Within r²SCAN-D4//ωB97X-D3(BJ), gaseous GaH2(NMe2) (name: (dimethylamido)dihydridogallium) (remark: not checked against measurements) is found to have an adiabatic ionization energy of 7.74 eV.
N at an interstitial site in wurtzite ZnO (P63mc, #186) (charge-state-specific ground-state geometry) was studied in DD-r²SCAN (remark: not checked against measurements), where its Ω_rel at q = 0 equals 11.6 Å3, its strain derivative of the formation energy in charge state 0 under tensile biaxial strain in the (001) plane equals -128 meV/%, its lowest slope of formation energy vs. tensile strain among defect orientations, uniaxial stress along [100], charge 0 equals -47 meV/% and its rate of change of the formation energy with uniaxial-stress tensile strain along [100], q = 0, highest value over orientations equals -12 meV/%.
Within transition-state theory on HSE06-D3(BJ)//r²SCAN+rVV10, MoO2Cl2 adsorbed on a full inhibitor layer of bis(dimethylamino)dimethylsilane (bound by SiMe2(NMe2)2 + H* → SiC4H12N* + C2H7N; 2.0 per nm²), less one molecule per cell, on a-TiO2 (4.1 OH/nm²) (in-plane cell area 1.46 nm², pressure of the gas 10 Pa) (remark: not checked against measurements; one patch of a glass that a learned potential made; with estimated vibrations) is found to have a common logarithm of the fraction of sites occupied by the intact molecule at equilibrium at 400 °C, disregarding reactions of -4.3.
A Ga atom (bonded to 4 O; 3.94 Å from the defect) at an O vacancy holding two H (charge 0; as two H on metals; the missing O was bonded to 3 In and 1 Ga; nearest metals Ga at 1.9 Å, In at 2.2 Å, In at 2.3 Å, In at 2.5 Å and In at 3.4 Å) in amorphous In-Ga-O with In:Ga = 2:1 was studied in HSE06 on r²SCAN geometries (remark: such values missed their lab check; a learned potential made the glass), where its NQCC C_Q for Ga-71 equals 15.8 MHz.
Within r²SCAN-D4//ωB97X-D3(BJ), the gas-phase dissociative ionization e⁻ + SiMe(SiH3) → SiMe + SiH3⁺ + 2 e⁻ (remark: not checked against measurements) is found to have a reaction threshold energy from thermochemistry at 0 K of 10.74 eV.
An As substitutional on Si in zinc-blende SiC (defect charge +1, carrier-phonon scattering not included) was studied in PBEsol (partly with r²SCAN force constants) + T-matrix and Boltzmann transport (remark: the same calculation in r2SCAN missed its lab check on dopants that give free carriers; the defect's scattering is probably a little low; may not be converged in the phonon mesh), where its lattice contribution to the thermal conductivity at 300 K with 1 × 10¹⁷ defects per cm³ equals 482 W/mK, its phonon heat conductivity for 1 × 10¹⁸ defects per cubic centimetre at 300 K equals 473 W/mK, its phonon thermal conductivity at 300 K and a defect density of 1 × 10¹⁹ cm⁻³ equals 410 W/mK, its κph (T = 300 K, N_def = 1 × 10²⁰ cm⁻³) equals 247 W/mK and its lattice thermal conductivity κL (300 K, 1e21 defects/cm³) equals 105 W/mK.
Within PBE0-D3(BJ) on r²SCAN+rVV10 geometries, the reaction Ta-O + H2 → Ta-H + H-O of one molecule with one Ta-O bond in amorphous phase of Ta2O5 (at one 1.98 Å bond selected for low transition-state and product energies, attacked Ta coordinated by 5 O, leaving O by 2 Ta, Ta–O–Ta angle 105°) (remark: a learned potential made the glass) is found to have a computed band gap at Γ of the host cell before the molecule is added of 5.48 eV and a computed Γ-point band gap of the supercell in the pre-reaction complex of 5.48 eV.
a freestanding (-111)-oriented monoclinic ZrO2 (P21/c) thin film with a thickness of 2 cation layers (no adsorbates) was studied in one-shot HSE06 on r²SCAN+rVV10 orbitals and geometries (remark: not checked against measurements; the k-mesh can miss a band edge), where its ionisation potential averaged over the two faces equals 7.53 eV, its electron affinity referenced to the mean vacuum level of the two surfaces equals 2.15 eV and its computed electronic band gap (counting any surface states) equals 5.4 eV.
An O atom (bonded to 2 In and 1 Ga; 2.64 Å from the defect) at an O vacancy holding two H (charge 0; as two H on metals; the missing O was bonded to 1 In and 3 Zn; nearest metals Zn at 1.8 Å, In at 2.1 Å, Zn at 2.1 Å, Zn at 2.6 Å and Zn at 3.5 Å) in In-Ga-Zn oxide (amorphous, 1:1:2 metal atomic ratio) was studied in HSE06 on r²SCAN geometries (remark: such values missed their lab check; a learned potential made the glass; the sign means little, as η is near 1), where its ¹⁷O C_Q equals 5.60 MHz.
Within scalar-relativistic ωB97M-V, the Au + Hg system (two neutral atoms in free space) (lowest electronic state found, head-on collision, vs. center-of-mass energy) (remark: not checked against measurements) is found to have a minimum interatomic separation R_min in a collision at 1 eV of 2.204 angstrom, a minimum interatomic separation R_min in a collision at 3 eV of 2.055 angstrom, a minimum interatomic separation R_min in a collision at 10 eV of 1.835 angstrom, a minimum interatomic separation R_min in a collision at 30 eV of 1.598 angstrom, a minimum interatomic separation R_min in a collision at 100 eV of 1.313 angstrom and a minimum interatomic separation R_min in a collision at 300 eV of 1.054 angstrom.
Within r²SCAN+rVV10, MoCl5 on the bare CoSi2(111) surface, terminated by a complete Si-Co-Si trilayer (undissociated, 0.91 molecules/nm²) (remark: not checked against measurements; at best metastable, as a reacted form is lower in r2SCAN+rVV10) is found to have an adsorption energy (negative if bound) of -3.39 eV.
the gas-phase reaction Al(N(CH3)2)2(MeCp) → AlH(N(CH3)2)2 + cyclo[C(CH2)CHCHCHCH] was studied in RPBE//PBE0-D3(BJ) (remark: not checked against measurements), where its ΔrH(298 K) equals 100.6 kJ mol⁻¹.
SiMe2(NMe2)2 adsorbed on amorphous Si2N2O with 1.7 NH2, 3.4 OH and 3.4 NH per nm² (coverage 0.85 per nm², intact) was studied in ωB97M-V//r²SCAN+rVV10 (remark: not checked against measurements; one small patch, and a learned potential made the glass; the surface is metastable, as it has a lower form), where its adsorption energy (negative if bound) equals -0.94 eV.
Ti(CH3NCH2) adsorbed on Al-terminated γ-TiAl(110) was studied in rev-vdW-DF2 (remark: this method missed its lab check), where its energy of formation from Ti(s), CH4(g), NH3(g) and H2(g) equals 1.11 eV.
Within GGA-PBEsol, polar orthorhombic (Pca21) ZrO2 with uncompensated vacancies on 3.12% of the O sites (stress-free, Zr32O62 cell) (remark: not checked against measurements) is found to have a Hill-averaged bulk modulus of 198 GPa and a GH of 101 GPa.
Within HSE06//r²SCAN+rVV10, the removal of one surface atom as PH3(g) on clean InP(110) surface after uptake of 12.2 H atoms/nm² (cell area 1.47 nm²) (remark: not checked against measurements; a rebuilt layer, which a real surface needn't reach; an upper bound) is found to have a lowest removal energy found among the sites, with any ligands supplied by the surface of 0.12 eV.
The reaction O-H* + Sn(NMe2)4 → O-Sn(NMe2)3* + HNMe2 (first ligand exchange) on hydroxylated (110) face of rutile SnO2 with 4.7 terminal OH and 4.7 bridging OH per nm² (surface supercell of 1.29 nm²) was studied in r²SCAN+rVV10 (remark: not checked against measurements; charge probably enters the slab's conduction band, so it's sensitive to the k-mesh and method; sensitive to the slab's thickness), where its ΔE_rxn from the separated reactants to the separated products, at the most favourable site found equals -1.32 eV.
the reaction CCHCHCHC* → CHCHC* + CHC* on Ru(0001) was studied in optB88-vdW//rev-vdW-DF2 (remark: not checked against measurements), where its ΔEr (each adsorbed species calculated separately) equals 0.71 eV.
Within r²SCAN+rVV10, Si substituting for Al at the coincidence interface of NiAl(110) with two sheets of graphene (substituting on the most compressed Al site, one solute atom per 1.04 nm², matched at 9:20 surface cells, rotated by 30°, graphene strained by 0.8% and -1.2%) (remark: not checked against measurements; an idealized interface, with no sites tried inside the graphene) is found to have a solute segregation energy, referenced to a substitutional site in bulk NiAl (negative values favour segregation) of -0.21 eV.
Within LAK on r²SCAN geometries, an In atom (bonded to 5 O; 3.57 Å from the defect) at interstitial H (charge -1; as H on metal; nearest metals In at 1.8 Å, In at 2.0 Å, In at 2.4 Å, In at 3.2 Å and In at 3.6 Å) in In-Ga-Zn oxide (amorphous, 4:1:1 metal atomic ratio) (remark: such values missed their lab check, which had only other elements; a learned potential made the glass; the structure isn't a minimum in HSE06; usually not the lowest form at this charge; includes a lasting rearrangement of the glass) is found to have a ¹¹⁵In quadrupolar coupling constant C_Q of 198 MHz.
Within rev-vdW-DF2, the reaction 2 Ni(CO)4(g) + 1/2 Si2H6(g) → Ni2Si(s) + 8 CO(g) + 3/2 H2(g) (remark: this method missed its lab check, putting depositions too far uphill) is found to have a ΔE_elec of reaction of 3.81 eV, a Gibbs free energy change at 200 °C for gaseous reactants and products each at 1 bar of -1.01 eV, a Gibbs free energy change at 300 °C for gaseous reactants and products each at 1 bar of -1.92 eV and a Gibbs free energy change at 400 °C for gaseous reactants and products each at 1 bar of -2.83 eV.
the W(CO)3 + C6H6 dissociation channel of the isolated W(C6H6)(CO)3 molecule was studied in r²SCAN-D4//ωB97X-D3(BJ) (remark: not checked against measurements), where its dissociation energy at 0 K equals 3.24 eV.
The reaction MoO2Cl2 → MoOCl2* + O* (dissociative adsorption) on uncovered Al(111) surface (surface supercell of 1.10 nm²) was studied in rev-vdW-DF2//r²SCAN+rVV10 (remark: r2SCAN+rVV10 missed its lab check on barriers; a barrierless path may exist; a higher saddle may lie on the way; a lower path may exist; a structure isn't fully relaxed; other bonds change too; the saddle covers only a later part of the step), where its activation energy from the start of the reaction path equals 0.07 eV.
A gain peak (mostly the O-H stretch of OH bonded to Hf; the lower in wavenumber of 2 such) in the infrared difference spectrum (after less before, reacting groups only, field normal to the surface, 20 cm-1 line width) of the step Hf-O-H* + SiCl4 → Hf-O-SiCl3* + HCl (earlier: HfCl4 binds at O-H and loses Cl as HCl, then H2O replaces the grafted group's Cl with OH, releasing HCl (three times)) on α-cristobalite SiO2(101) with 4.9 single silanols per nm² (1.6 nm² cell) was studied in r²SCAN+rVV10 (remark: not checked against measurements; the product may have lower forms), where its per-cell gain in infrared absorption intensity, given as that of one equally tall line equals 4.7 km/mol.